Q: What does vdW-DF2 give for a rhodium-for-silicon substitution (next to 6 Co and 3 Ti) in TiCoSi (P31m) (1 in 9)?
A: The density of states within about 0.4 eV of the Fermi level is 0.873 states/eV per atom.

Q: What does HSE06 give for a selenium-for-phosphorus substitution in Sc$_6$P$_2$Te$_3$S (P$\bar{1}$) (1 in 6)?
A: The density of states within about 0.4 eV of the Fermi level is 0.344 states/eV per atom.

Q: What does r²SCAN+SOC give for a gallium-for-tin substitution (site 1 of 2) in CaRu$_4$Sn$_6$ (I$\bar{4}$2m) (1 in 18)?
A: The density of states within about 0.4 eV of the Fermi level is 0.706 states/eV per atom.

Task: estimate the HSE06 result for Zr substituting for Hf in HfPtAl (P-62c) (1 in 12).
Answer: density of states within about 0.4 eV of the Fermi level 0.287 states/eV per atom

Task: estimate the vdW-DF2 result for a silver-for-magnesium substitution in MgMnAu$_2$ (P4/mmm) (1 in 8).
Answer: density of states within about 0.4 eV of the Fermi level 0.488 states/eV per atom, spin polarisation near the Fermi level -35.86 %, net spin moment of the cell 31.37 μB and largest spin moment on one atom 3.740 μB

Q: What does SOGGA give for a gallium-for-silicon substitution in LaAg$_2$Si$_2$ (I4/mmm) (1 in 10)?
A: The density of states within about 0.4 eV of the Fermi level is 0.290 states/eV per atom.

Q: What does HISS give for Sc$_{15}$BiTe$_4$Se$_4$ (P1)?
A: The density of states within about 0.4 eV of the Fermi level is 0.613 states/eV per atom.

Q: What does r²SCAN+SOC give for Nb$_3$WMo$_2$ (Imma)?
A: The density of states within about 0.4 eV of the Fermi level is 0.671 states/eV per atom.

Q: What does r²SCAN give for an antimony-for-phosphorus substitution in EuAgP (P6$_3$/mmc) (1 in 8)?
A: The density of states within about 0.4 eV of the Fermi level is 1.931 states/eV per atom, the spin polarisation near the Fermi level is 99.08 %, the net spin moment of the cell is 56 μB and the largest spin moment on one atom is 6.910 μB.

Q: What does HSEsol give for MnFe2Si (Fm-3m)?
A: The density of states within about 0.4 eV of the Fermi level is 0.664 states/eV per atom, the spin polarisation near the Fermi level is -58.20 % and the largest spin moment on one atom is 3.260 μB.

Task: estimate the r²SCAN result for a neutral Ca interstitial in CaPt3Al2 (P6/mmm) (36-atom cell).
Answer: density of states within about 0.4 eV of the Fermi level 0.273 states/eV per atom

Q: What does r²SCAN give for Ca$_3$Ir$_4$Ge$_4$ (I$\bar{4}$3m)?
A: The density of states within about 0.4 eV of the Fermi level is 0.404 states/eV per atom.